TiSnS₂Se₂ (Cm, no. 8), 2D sheet, 2-layer-thick film / rev-vdW-DF2 (remark: doubtful) / workfunction 5.86 eV
Ag₂Cu₃NiSn₂ (Amm2, no. 38) / LDA (remark: doubtful: it includes the strain energy of another functional's geometry) / ΔHf 0.07 eV/atom
IrRh₂Al₃ (C2/m, no. 12) / GGA-PBE (remark: doubtful) / D(E) averaged from about 0.4 eV below to about 0.4 eV above EF 0.283 states/eV per atom
Ba4BiSb (I4mm) / GGA-PBE / ΔHf -0.82 eV/atom
InAlN2 (P3m1) / r²SCAN / highest Γ-point phonon frequency of the simulation cell 723.5 1/cm
Li2Sn5 (P4/mbm), (100) surface, 15.3 Å film / PET-MAD-S 1.6 (machine-learned potential) / surface energy per unit area 0.48 J m-2
HfZrAuGa₃ (R3m, no. 160), Zn-on-Ga substitution, 1 out of 12 / rev-vdW-DF2 / D(E) averaged from about 0.4 eV below to about 0.4 eV above EF 0.609 states/eV per atom
PbS (P6₃mc, no. 186), Sb-on-S substitution, 1 out of 18 / rev-vdW-DF2 (remark: doubtful) / net spin magnetic moment per cell 0.109 Bohr magnetons / maximum atom-resolved spin moment 0.015 Bohr magnetons
GaAlWO6 (P-421m), (100) surface, 4.6 Å film / GGA-PBE / E_vac − E_VBM 7.65 eV
RbFe₂As₂ (I4/mmm, no. 139), (101) facet, 7.2-Å-thick slab / GGA-PBEsol / D(E) averaged from about 0.2 eV below to about 0.2 eV above EF 0.793 states/eV per atom / spin polarisation near the Fermi level -53.80 % / maximum atom-resolved spin moment 2.128 Bohr magnetons
W3MoTe7Se (Pm), sheet, 2 layers / PBE+D3(BJ) / cleaving energy 0.58 J m-2
Ti₂Ga (P6₃/mmc, no. 194), (101̄0) facet, 15.5-Å-thick slab / GGA-PBEsol / D(E) averaged from about 0.2 eV below to about 0.2 eV above EF 1.413 states/eV per atom
W₂Mo₂SeS₃Te₄, 2D sheet / revPBE (remark: doubtful) / electron affinity χ 4.47 eV
HfPtS4 (P2/m) / PBE+D3(BJ) (remark: doubtful: the cell's symmetry or starting geometry may have kept it from a lower structure) / calculated VBM–CBM gap 0.64 eV
PtCu₆ (C2/m, no. 12) / GGA-PBE / D(E) averaged from about 0.2 eV below to about 0.2 eV above EF 0.327 states/eV per atom
PbGe₃STeSe₂ (Pm, no. 6) / rev-vdW-DF2 / atomic volume 25.4 Å^3/atom